DFT results

At the DFT (r2SCAN) level, MgZnO2 (Pmc21) with 6.25% of the O sites occupied by Cl (2.6×10²¹ cm⁻³) (ordered alloy, periodic array of neutral dopants, site beside 2 Mg and 2 Zn, at the undoped r2SCAN lattice, site symmetry m, no spin-orbit coupling) (remark: not checked against measurements; another form is close in energy, and other methods may prefer it) shows a free-electron count per dopant of 1.
At the HSE06 on r²SCAN geometries level, α-Ga2O3:Ge (R-3c) with Ge_Ga on 6.25% of Ga sites, 2.6×10²¹ cm⁻³ (periodically repeated neutral dopants, lattice constants fixed at the undoped r2SCAN values, no SOC) (remark: not checked against measurements) shows a free-electron count per dopant of 1 and a calculated undoped host band gap of 4.616 eV.
At the DFT (r2SCAN) level, cubic SrTiO3 (Pm-3m) doped with Sb on 6.25% of the Ti sites (1.0×10²¹ cm⁻³) (periodically repeated neutral dopants, lattice constants fixed at the undoped r2SCAN values, no SOC) (remark: not checked against measurements; forms that distort the whole host were lower) shows a free-electron count per dopant of 1.
At the LAK on r²SCAN geometries level, MgZnO2 (Pmc21) with 6.25% of the Zn sites occupied by Ga (1.3×10²¹ cm⁻³) (non-SOC calculation, ordered alloy host at its undoped r2SCAN lattice constants, periodic neutral impurity array) (remark: not checked against measurements) shows a free-electron count per dopant of 1.
According to LAK on r²SCAN geometries, Si3Ge (P-4m2) with a substitutional Sb concentration of 3.8×10²⁰/cm³ (1.04% of Si lattice sites) (ordered alloy host, neutral dopants in a periodic supercell, site with 2 Si and 2 Ge neighbors, lattice fixed at undoped r2SCAN values, C2v site, without spin-orbit coupling) (remark: not checked against measurements; another form is close in energy, and other methods may prefer it) has a free-electron count per dopant of 1.
At the DFT (r2SCAN) level, InN in the P63mc structure containing 8.9×10²⁰ oxygen impurities per cubic centimeter on 2.78% of the nitrogen lattice positions (periodically repeated neutral dopants, lattice constants fixed at the undoped r2SCAN values, no SOC) (remark: not checked against measurements) shows a free-electron count per dopant of 1.
According to TASK on r²SCAN geometries, InGaZnO4 (R3m) with Sc on 6.25% of the Zn sites (7.7×10²⁰ cm⁻³) (crystal with Ga and Zn in separate layers, periodic array of neutral dopants, at the undoped r2SCAN lattice, no spin-orbit coupling) (remark: not checked against measurements) has a free-electron count per dopant of 1.
At the TASK on r²SCAN geometries level, the Ia-3 phase of In2O3 with hafnium incorporated at 1.56% of its indium sites (4.8×10²⁰ dopants per cm³) (neutral dopant in a periodic supercell, site coordinated by 6 O, undoped r2SCAN lattice parameters, site symmetry 2, without SOC) (remark: not checked against measurements; another form is close in energy, and other methods may prefer it) shows a free-electron count per dopant of 1.
According to DFT (r2SCAN), diamond (Fd-3m structure) in which antimony substitutes for 3.12% of the carbon atoms (5.5×10²¹ impurities per cubic centimeter) (periodically repeated neutral dopants, lattice constants fixed at the undoped r2SCAN values, no SOC) (remark: not checked against measurements) has a free-electron count per dopant of 1.
At the DFT (r2SCAN) level, ZnO (P63mc) with V on 2.78% of the Zn sites (1.2×10²¹ cm⁻³) (periodic array of neutral dopants, at the undoped r2SCAN lattice, no spin-orbit coupling) (remark: not checked against measurements; one dopant per cell can't show mixed charge states) shows a free-electron count per dopant of 1.
According to DFT (r2SCAN), cubic ZnS (F-43m) containing 8.0×10²⁰ cm⁻³ substitutional Br on S sites (3.12% site fraction) (periodically repeated neutral dopants, lattice constants fixed at the undoped r2SCAN values, no SOC) (remark: not checked against measurements) has a free-electron count per dopant of 1.
According to LAK on r²SCAN geometries, GaAlAs2 (P-4m2) with a substitutional Si concentration of 3.4×10²⁰/cm³ (3.12% of Al lattice sites) (non-SOC calculation, ordered alloy host at its undoped r2SCAN lattice constants, periodic neutral impurity array) (remark: not checked against measurements) has a free-electron count per dopant of 1.
At the HSE06 on r²SCAN geometries level, CdTe (space group F-43m) doped with 4.5×10²⁰ cm⁻³ Br occupying 3.12% of the Te sublattice (periodically arranged neutral impurities, cell dimensions from r2SCAN+rVV10 for the undoped crystal, no spin-orbit interaction) (remark: not checked against measurements) shows a free-electron count per dopant of 1 and a calculated undoped host band gap of 1.543 eV.
According to TASK on r²SCAN geometries, Se-substituted GaP (F-43m, P-site dopant fraction 6.25%, dopant concentration 1.5×10²¹ cm⁻³) (periodically repeated neutral dopants, lattice constants fixed at the undoped r2SCAN values, no SOC) (remark: not checked against measurements) has a free-electron count per dopant of 1.
At the DFT (r2SCAN) level, GaP (F-43m) with S on 6.25% of the P sites (1.5×10²¹ cm⁻³) (periodic array of neutral dopants, at the undoped r2SCAN lattice, no spin-orbit coupling) (remark: not checked against measurements) shows a free-electron count per dopant of 1.
At the TASK on r²SCAN geometries level, ZnO in the P63mc structure containing 5.9×10²⁰ bismuth impurities per cubic centimeter on 1.39% of the zinc lattice positions (periodically repeated neutral dopants, lattice constants fixed at the undoped r2SCAN values, no SOC) (remark: not checked against measurements; one dopant per cell can't show mixed charge states) shows a free-electron count per dopant of 1.
According to DFT (r2SCAN), ZnTe (space group F-43m) doped with 2.8×10²⁰ cm⁻³ Cl occupying 1.56% of the Te sublattice (periodically arranged neutral impurities, cell dimensions from r2SCAN+rVV10 for the undoped crystal, no spin-orbit interaction) (remark: not checked against measurements) has a free-electron count per dopant of 1.
At the DFT (r2SCAN) level, Sb-doped MgZnO2 (Pmc2₁) with 3.12% of the Zn sites replaced by Sb (6.6×10²⁰ cm⁻³) (ordered alloy host, neutral periodic dopants, undoped r2SCAN lattice kept, Wyckoff site symmetry m, no SOC) (remark: not checked against measurements; another form is close in energy, and other methods may prefer it; one dopant per cell can't show mixed charge states) shows a free-electron count per dopant of 1.
At the LAK on r²SCAN geometries level, cubic BN (F-43m) doped with O on 3.12% of the N sites (2.7×10²¹ cm⁻³) (periodically repeated neutral dopants, lattice constants fixed at the undoped r2SCAN values, no SOC) (remark: not checked against measurements) shows a free-electron count per dopant of 1.
According to LAK on r²SCAN geometries, InGaZnO4 (R3m) with [Ta_In] = 4.9×10²⁰ cm⁻³ (4% of all In sites) (non-SOC calculation, crystal with distinct Ga and Zn layers, ordered array of charge-neutral dopants, undoped lattice constants from r2SCAN) (remark: not checked against measurements) has a free-electron count per dopant of 2.
At the HSE06 on r²SCAN geometries level, GaAlAs2 (P-4m2) with Si on 12.5% of the Ga sites (1.4×10²¹ cm⁻³) (ordered alloy, periodic array of neutral dopants, at the undoped r2SCAN lattice, no spin-orbit coupling) (remark: not checked against measurements) shows a free-electron count per dopant of 1 and a calculated undoped host band gap of 1.824 eV.
According to DFT (r2SCAN), GaP (F-43m) with Sn on 6.25% of the Ga sites (1.5×10²¹ cm⁻³) (periodic array of neutral dopants, at the undoped r2SCAN lattice, no spin-orbit coupling) (remark: not checked against measurements) has a free-electron count per dopant of 1.